Calculated properties

Formula	Space group	System	Theory	Remark	Result
Au	Fm-3m	interstitial Cl, most stable site, Cl taken from HCl with release of H2	r²SCAN+rVV10 on rescaled r²SCAN geometries	not checked against measurements; the small cell strains the interstitial, raising its energy	energy of solution ΔE$_{sol}$ (ZPE not included) 3.95 eV; solution energy including r2SCAN zero-point energy 3.95 eV
N vacancy close to the GaN(0001)/Al$_{2}$SiO$_{5}$ interface	-	3.5-Å depth in GaN relative to interface 2, (000$\bar{1}$) (N-polar) GaN face adjoining Al$_{2}$SiO$_{5}$, bonded to 4 Ga atoms	HSE	one site in one model; this method missed its lab check	effective correlation energy U (negative for negative-U behavior), charge state 0 -0.29 eV